Simulation summary

formula & symmetry & system & theory & remark & change in relaxed work of separation per Hf atom (bulk-to-surface segregation energy, negative if embrittling) [eV] & change in relaxed work of separation ΔW_sep/W_sep,0 relative to the pure crystal [%] \\
\hline
Ir & Fm-3m & cleavage through a sheet of Hf on Ir sites in the (111) plane, 3.91 Hf per nm² or 1 per 4 primitive cells of the plane, neutral cell, cut between atomic planes 2.22 Å apart & r²SCAN & this method missed its lab check & -0.07 & -0.8 \\